DFT results

RPBE//r2SCAN+rVV10 run on clean (110) facet of Mo, reaction MeSH → CH3S* + H* (by C-H scission; MeSH = methanethiol), 1.12 nm² surface unit cell (remark: not checked against measurements) finished: ΔE_rxn (separated reactants → adsorbed products, surface annealed) = -1.01 eV
ωB97M-V//r2SCAN+rVV10 run on methylated a-SiO2 slab modeling SiOCH, bearing 2.8 Si-CH3 groups and 1.4 OH groups per nm², reaction O-H* + Ru(cymene)(chd) → O-Ru(chd)(cymene·H)* (Ru(cymene)(chd) = (1,3-cyclohexadiene)(p-cymene)ruthenium) at a full inhibitor layer of (dimethylamino)trimethylsilane (bound by SiMe3(NMe2) + H* → SiC3H9* + C2H7N; 0.7 per nm²), 1.45 nm² surface unit cell (remark: not checked against measurements; one patch of a glass that a learned potential made; the slab may have a lower form) finished: energy of the adsorbed products relative to the separated reactants = 0.51 eV
RPBE//rev-vdW-DF2 run on Rh(C2H5)F* fragmentation step giving RhF* + C2H5* on a RhAl(110) slab with an Al/Rh mixed termination (remark: this method puts whole depositions too far uphill) finished: reaction energy for separately adsorbed reactants and products = 0.59 eV
r2SCAN+rVV10//rev-vdW-DF2 run on reaction Ru(C2H5)Cp(CO)* → Ru(C2H5)(Cp)* + CO* on Ru(10-15) (remark: this method puts whole depositions too far uphill) finished: reaction energy for separately adsorbed reactants and products = -0.34 eV